First-principles data

| crystal | symmetry | theory | result | measured |
|---|---|---|---|---|
| NH4FeCl3 | Cm, no. 8 | r2SCAN+rVV10 | largest atomic moment 3.59 μB; magnetisation 0.38 T; lead of parallel spins over the best other order 13 meV per magnetic atom | - |
| Fe6ZnAs | Fm-3m | DFT (r2SCAN) | largest atomic moment 2.79 μB; magnetisation 1.89 T; size of the spin polarisation at Fermi level 35 %; lead of parallel spins over the best other order 146 meV per magnetic atom | - |
| CrTlCs2Cl6 | Fm-3m, no. 225 | r2SCAN+U+rVV10 | largest atomic moment 2.77 μB; magnetisation 0.00 T; lead of parallel spins over the best other order -5 meV per magnetic atom | - |
| FeCoNiO4 | Imma, no. 74 | r2SCAN+U | largest atomic moment 3.71 μB; magnetisation 0.51 T; lead of parallel spins over the best other order -135 meV per magnetic atom | - |
| alpha-Fe2O3 | - | r2SCAN+rVV10 | largest atomic moment 3.69 μB; magnetisation 0.00 T; lead of parallel spins over the best other order -408 meV per magnetic atom | ordered moment 5 μB (α, corundum, for Fe, approximate, neutron diffraction), saturation magnetisation 0.00276 T (hematite, weak net moment of antiferromagnet) |
| Mn3NiY4O12 | P-1, no. 2 | r2SCAN+rVV10 | largest atomic moment 3.27 μB; magnetisation 0.70 T; size of the spin polarisation at Fermi level 100 %; lead of parallel spins over the best other order 7 meV per magnetic atom | - |
| Cr4K3F12 | R-3, no. 148 | r2SCAN+U+rVV10 | largest atomic moment 3.09 μB; magnetisation 0.65 T; lead of parallel spins over the best other order 12.8 meV per magnetic atom | - |
| Gd4N2Se3 | C2/m | DFT (r2SCAN) | largest atomic moment 6.84 μB; magnetisation 0.00 T; lead of parallel spins over the best other order -5 meV per magnetic atom | - |